{"formula": "indium gallium zinc oxide (ZnInGaO4)", "sg": "R3m", "case": "phosphorus at the indium position, modeled as ordered, net charge +2 per defect, ignoring phonon scattering by free carriers, mean over all directions", "xc": "PBEsol (partly with r2SCAN force constants) + T-matrix and Boltzmann transport", "remark": "the same calculation in r2SCAN missed its lab check on dopants that give free carriers; the defect's scattering is probably a little low; the real, disordered material conducts heat much less well", "threshold defect concentration (lowering the lattice thermal conductivity at 300 K by 10%) [cm⁻³]": 3.8e+19, "threshold defect concentration (lowering the lattice thermal conductivity at 300 K by 50%) [cm⁻³]": 7.3e+20}
{"formula": "amorphous multicomponent oxide with In, Ga and Zn cations in a mole ratio of 3:2:1", "case": "Ga atom (neighbours O at 1.87, 1.89 and 1.92 Å; H at 1.68 and 1.79 Å; nearest metal Ga at 3.15 Å; 1.59 Å from the defect) at an O vacancy holding two H (charge 0; as two H on metals; the missing O was bonded to 2 In and 2 Ga; nearest metals Ga at 1.6 Å, Ga at 1.9 Å, In at 2.9 Å, In at 3.4 Å and In at 3.5 Å)", "xc": "r2SCAN", "remark": "not checked against measurements; a learned potential made the glass; includes a lasting rearrangement of the glass; with the core hole its sign may differ", "initial-state Ga 1s binding-energy shift (relative to its element's mean in the defect-free film) [eV]": 0.56, "initial-state Ga 1s binding-energy shift (relative to the same atom without the defect) [eV]": 0.45}
{"formula": "gaseous Mo(C4H6)", "case": "name: (butadiene)molybdenum", "xc": "G0W0@ωB97X-D3(BJ)//ωB97X-D3(BJ)", "remark": "not checked against measurements; a ground state's spin is unsure", "binding energy of occupied level 13 (counted from the highest, with levels of like energy grouped) [eV]": 17.0, "binding energy of occupied level 14 (counted from the highest, with levels of like energy grouped) [eV]": 19.8, "binding energy of occupied level 15 (counted from the highest, with levels of like energy grouped) [eV]": 22.0, "binding energy of occupied level 16 (counted from the highest, with levels of like energy grouped) [eV]": 24.4}
{"formula": "quartz (silicon dioxide)", "sg": "P3221", "case": "interstitial hydrogen next to zirconium at the silicon position, spin magnetic moments of 1 and 0 μB in charge states 0 and -1, respectively, metastable in charge state 0", "xc": "r2SCAN + one-dimensional multiphonon theory with HSE06 coupling", "remark": "one charge is never the lowest (negative U); one vibration describes it poorly; other routes probably dominate; depends on where the coupling is taken; such values missed their lab check badly, and real capture can be far faster", "direct multiphonon capture cross-section at 300 K (hole capture at charge -1) [cm²]": 3.6e-15}
{"formula": "4H-SiC", "sg": "P63mc", "case": "Cl on C's site next to P on Si's site, 4H polytype, charge +1, spin 1/2, on the hexagonal site of C and the hexagonal site of Si, about Cs symmetry, nucleus: Si with 4 C at 1.89 to 1.90 Å, 2.65 Å from the atom with the most spin", "xc": "r2SCAN on HSE06 geometries", "remark": "the isotropic part lacks core polarization", "isotropic ²⁹Si hyperfine coupling a [MHz]": 2.18, "axial ²⁹Si hyperfine coupling b (A∥ = a + 2b) [MHz]": -1.32}
{"formula": "Al(acac)(CH3)2* → Al(acac)(CH3)* + CH3* step on ruthenium (10-11)", "case": "acac: acetylacetonate", "xc": "rev-vdW-DF2", "remark": "this method puts whole depositions too far uphill", "reaction energy (each species adsorbed separately) [eV]": -0.61}
{"formula": "Cl adatom on Co/Si-terminated CoSi(100) at an initial H coverage of 15.4 nm⁻²", "case": "supercell area of 1.17 nm²", "xc": "optB88-vdW//rev-vdW-DF2", "remark": "the same calculation in rev-vdW-DF2 missed its lab check on clean surfaces", "adsorption energy (negative if bound) [eV]": -2.87, "change in adsorption energy from the clean surface (positive if weaker) [eV]": 0.54}
{"formula": "amorphous Al2O3 surface with OH at an areal density of 7.2 nm⁻²", "case": "C atom (in C12H33N4Zr; bonded to 3 H and C; C-C 1.51 Å) of reacted Zr(NEtMe)4 (turned into C12H33N4Zr (with H from the slab, on O)), adsorbed at an areal density of 0.45/nm²", "xc": "PBEsol ΔSCF on r2SCAN+rVV10 geometries", "remark": "its lab check passed, but had no case like this; one small patch, and a learned potential made the glass; the surface is metastable, as it has a lower form; other products may be lower", "core-level C 1s binding energy (from the vacuum level of the adsorbate-free surface, calibrated to one measured line) [eV]": 290.44}
{"formula": "Cu substituting for Si at the (211) twin boundary in C11b MoSi2", "case": "one solute atom per 0.85 nm²", "xc": "r2SCAN", "remark": "not checked against measurements", "segregation energy from a substitutional site in bulk MoSi2 (negative if bound) (most stable site) [eV]": -0.71}
{"formula": "N-decorated O vacancy near the interface of amorphous Al2O3 on amorphous InGa3Zn2O8", "case": "distance from interface 1 into the amorphous InGa3Zn2O8: 4.9 Å", "xc": "HISS", "remark": "one site in one model; the defect moves or rebonds away from this site; a nearby site is lower; a lower state of another sort isn't counted; includes a wider rearrangement of the stack; its depth differs with its charge; the same calculation in HSE06 missed its lab check", "transition level above valence band of amorphous InGa3Zn2O8 (+5/+3) [eV]": 1.47}
{"formula": "initially bare GaN(10-10), after adsorbing 12.2 H per nm²", "case": "0.99 nm² cell", "xc": "r2SCAN+rVV10", "highest occupied level of the slab's upper half (relative to vacuum) [eV]": -6.13, "lowest unoccupied level of the slab's upper half (relative to vacuum) [eV]": -2.26}
{"formula": "lithium solute at the Σ9 (114)[1-10] coincidence-site-lattice symmetric tilt boundary in bcc molybdenum", "case": "solute swapped for a Mo atom 1.3 Å from the plane of the boundary, one per 0.84 nm² of boundary area", "xc": "r2SCAN", "remark": "this method missed its lab check", "segregation energy from a substitutional site in bulk Mo (negative if bound) [eV]": -0.11}
{"formula": "gallium zinc oxide (amorphous, 1 Ga per 1 Zn)", "case": "Ga atom (with a share of the trapped electrons; neighbours O at 1.84, 1.91 and 2.04 Å; nearest metal Zn at 2.41 Å; 4.08 Å from the defect) at interstitial H (charge -1; as a hydroxyl; nearest metals Zn at 2.2 Å, Ga at 2.5 Å, Zn at 2.5 Å, Zn at 2.7 Å and Ga at 3.0 Å)", "xc": "r2SCAN", "remark": "not checked against measurements; a learned potential made the glass; metals trap two of the electrons; without the cell's charged background, about 0.2 eV higher per unit of positive charge; with the core hole its sign may differ", "initial-state Ga 1s binding-energy shift (relative to its element's mean in the defect-free film) [eV]": -0.65, "initial-state Ga 1s binding-energy shift (relative to the same atom without the defect) [eV]": -0.21}
{"formula": "a C dangling bond (backed by three Si) with added Br near the interface of SiO2 on the polar faces of 4H-SiC", "case": "1.0 Å into the 4H-SiC from interface 2, the C face, (000-1), of 4H-SiC against SiO2", "xc": "r2SCAN", "remark": "one site in one model; the site was built around H, so may be tight; a lower structure may be missing; not checked against measurements", "passivation reaction energy (negative if exothermic) exchanging atoms with Br2 molecules (Fermi level at mid-gap of 4H-SiC) [eV]": 0.51, "passivation reaction energy (negative if exothermic) from HBr, releasing 1/2 H2 (Fermi level at mid-gap of 4H-SiC) [eV]": 1.04}
{"formula": "indium zinc oxide (amorphous, 2 In per 1 Zn)", "case": "O atom (neighbours Zn at 2.02 Å (which has 4 O), In at 2.17 Å (5 O), In at 2.20 Å (5 O), In at 2.43 Å (6 O)), pristine, quenched model 4", "xc": "r2SCAN ΔSCF", "remark": "not checked against measurements; a learned potential made the glass", "core-level O 1s binding-energy shift (relative to its element's mean in the defect-free film) [eV]": -0.35}
{"formula": "amorphous multicomponent oxide with In, Ga and Zn cations in a mole ratio of 2:1:2", "case": "O atom (bonded to 1 Ga and 2 Zn; 2.95 Å from the defect) at two interstitial H from a split H2 (charge 0; as one H on metal and a hydroxyl; the metals nearest to either H are In at 1.9 Å, Zn at 2.4 Å, Zn at 2.4 Å, Zn at 2.5 Å and Zn at 2.5 Å)", "xc": "HSE06 on r2SCAN geometries", "remark": "such values missed their lab check; a learned potential made the glass", "quadrupole coupling C_Q of ¹⁷O [MHz]": -3.21}
{"formula": "free-standing (010) slab of nonpolar orthorhombic (Pbcn) Hf0.5Zr0.5O2 with 6 cation layers", "case": "Miller indices referred to a 4.9 × 5.7 × 5.2 Å cell, alternating Hf and Zr planes, clean surface", "xc": "r2SCAN+rVV10", "remark": "not checked against measurements; it may have no barrier to the lower form; only metastable", "surface energy (mean of both faces) [J/m²]": 1.6, "energy relative to the bulk monoclinic (P21/c) phase [meV per cation]": 568.0, "energy above the lowest structure found for this film [meV per cation]": 22, "magnitude of the difference between its faces' vacuum levels [eV]": 0.32}
{"formula": "cubic Y2O3", "sg": "Ia-3", "case": "N on O's site, net spin 1 μB at charge 0 and 0 μB at charge -1", "xc": "HSE06", "remark": "the host also self-traps holes; such barriers missed their lab check, and real ones can be far lower", "classical capture barrier from the configuration-coordinate curves (hole capture at charge -1) [eV]": 0.50, "Marcus capture barrier (hole capture at charge -1) [eV]": 0.42}
{"formula": "reaction Si2H6* + F* -> SiH3SiH2* + HF* on silicon-terminated Mo3Si(110) precovered with 14.8 F/nm²", "case": "supercell area of 1.35 nm²", "xc": "r2SCAN+rVV10//rev-vdW-DF2", "remark": "the same calculation in rev-vdW-DF2 missed its lab check on clean surfaces' barriers; the surface itself rearranges; the layer rearranges into a lower form than its reference; it may split as it lands; the layer has a lower arrangement that the search missed; the barrier may be too high, as the path starts above the reactants' lowest state; the layer rearranges into a higher form than its reference, and a lower one may exist; may include a further rebuilding of the surface", "activation barrier from the separately adsorbed reactants [eV]": 2.13}
{"formula": "CH3CHCH3(ads) → CH3CCH3(ads) + H(ads) on Al-terminated NiAl(100)", "xc": "r2SCAN+rVV10//rev-vdW-DF2", "remark": "not checked against measurements", "reaction energy (each species adsorbed separately) [eV]": 0.04}
{"formula": "amorphous In-Ga-Zn oxide (In:Ga:Zn = 1:4:1)", "case": "O atom (bonded to 1 In and 2 Ga; 3.86 Å from the defect) at interstitial H (charge -1; as H on metal; nearest metals Ga at 1.8 Å, In at 1.9 Å, Ga at 2.8 Å, Ga at 3.0 Å and Zn at 3.2 Å)", "xc": "LAK on r2SCAN geometries", "remark": "such values missed their lab check; a learned potential made the glass; usually not the lowest form at this charge", "quadrupole coupling C_Q of ¹⁷O [MHz]": 6.08}
{"formula": "anatase (titania)", "case": "manganese at the titanium position, -1 charge state, S = 2, approximate D2d symmetry", "xc": "HSE06", "net spin on all the Mn atoms [electrons]": 3.72, "net spin on all the O atoms [electrons]": 0.14, "net spin on all the Ti atoms [electrons]": 0.13}
{"formula": "layered hexagonal GaN co-doped with 8.33 cat% Mg and 8.33 cat% Hf, held flat", "case": "film constrained in plane to the (0001) net of the wurtzite phase, equibiaxial strain 0%, alloy modeled by one Ga40Mg4Hf4N48 SQS", "xc": "r2SCAN+rVV10", "remark": "not checked against measurements", "lattice constant a [Å]": 3.229, "lattice constant c [Å]": 4.956}
{"formula": "F⁻ attack on a GeH2(SiH3)-SiH3 cluster representing SiGe with Ge–Si bond rupture in aqueous medium", "case": "with 6 extra water molecules treated explicitly, 1 mol L⁻¹ etchant, direct pathway involving no adduct", "xc": "PBE0-D3(BJ)/SMD//B3LYP-D4", "remark": "this method missed its lab check; rough, as its top isn't a saddle; ωB97M-V's barriers for Ge and SiGe are far above those from measured etch rates", "Gibbs energy barrier at 25 °C (largest rise from the reactants or any minimum reached first) [kJ/mol]": 168.8, "log10 of the Eyring rate per bond in s⁻¹ (25 °C, 1 mol/L of etchant)": -16.8}